According to harmonic transition-state theory on RPBE//rev-vdW-DF2, the elementary step MoO2I2* → MoO2I* + I* on C-covered Mo(110) with 8.9 preadsorbed C atoms per nm² (1.12 nm² surface supercell) (remark: the surface itself rearranges; the layer rearranges into a higher form than its reference, and a lower one may exist; the layer has a lower arrangement that the search missed; may include a further rebuilding of the surface) has a log10 of the site-normalized backward rate constant in s⁻¹ at unit coverages, 300 °C of 10.2.